Simulation summary

model native CuO_x surface (Cu2O(100), 5.6 bridge-bonded OH per nm²) relative to a model SiOCH surface (methylated amorphous SiO2, 2.8 Si-CH3 and 1.4 OH per nm²), initial uptake of bis(ethylcyclopentadienyl)ruthenium after the inhibitor aniline (100 Pa; a layer with a one-molecule gap in each cell wherever it stays), gas-phase precursor at a pressure of 10 Pa / transition-state theory on HSE06-D3(BJ)//r²SCAN+rVV10 (no better than guessing on published processes) (remark: r2SCAN+rVV10 missed its lab check on sticking probabilities; first steps on ideal surfaces, not a film's selectivity; one patch of a glass that a learned potential made; the limits are for a further step that takes 1 s or no time; the slab may have a lower form; this approach missed its lab check on selectivity; uptake on SiOCH is rough; uptake on oxidised Cu is rough) / lower bound on log10 of the oxidized Cu:SiOCH uptake-rate ratio at 150 °C: 0.9 / upper bound of the log10 uptake-rate ratio of oxidised Cu to SiOCH at 150 °C: 4.2